DFT results

With r2SCAN on HSE06 geometries, we obtain for a nearest-neighbor $\mathrm{Ge_{Si}}$–$\mathrm{O_{i}}$ pair in α-quartz silicon(IV) oxide (charge +2, spin 1, about C1 symmetry, nucleus: O with 2 Si at 1.57 to 1.65 Å, 3.32 Å from the atom with the most spin) a quadrupolar coupling constant χ of oxygen-17 of -4.76 MHz and a spin-up minus spin-down electron count in the atom's Voronoi cell of 0.019 electrons. With HSE06, we obtain for a nearest-neighbor $\mathrm{N_{O}}$–$\mathrm{H_{i}}$ pair in monoclinic hafnium(IV) oxide (charge +1, spin 1/2, on the O site with 3 Hf at a mean 2.08 Å, about C1 symmetry, nucleus: O with 3 Hf at 2.05 to 2.16 Å, 2.5 Å from the atom with the most spin) (remark: this charge is never the stable one; the sign means little, as η is near 1) a quadrupolar coupling constant χ of oxygen-17 of 0.96 MHz and an EFG asymmetry parameter η of 0.93. With r2SCAN on HSE06 geometries, we obtain for $\mathrm{N_{i}}$ in α-aluminum(III) oxide (charge +1, spin 1, about C1 symmetry, nucleus: O with 4 Al at 1.89 to 1.99 Å, 2.47 Å from the atom with the most spin) (remark: a lower, rearranged state exists; the ground state is unsure) a quadrupolar coupling constant χ of oxygen-17 of 2.46 MHz and a spin-up minus spin-down electron count in the atom's Voronoi cell of 0.040 electrons. Calculations on $\mathrm{Sb_{Hf}}$ in hafnium zirconate (Pc) (polar orthorhombic phase, Hf and Zr in alternate (001) planes, charge -2, spin 1/2, about C1 symmetry, nucleus: O with 1 Hf at 2.01 Å and 2 Zr at 2.08 to 2.17 Å, 2.17 Å from the atom with the most spin) with r2SCAN on HSE06 geometries (remark: this charge is never the stable one; a lower, rearranged state exists) yield a quadrupolar coupling constant χ of oxygen-17 of 0.52 MHz and a spin-up minus spin-down electron count in the atom's Voronoi cell of 0.065 electrons.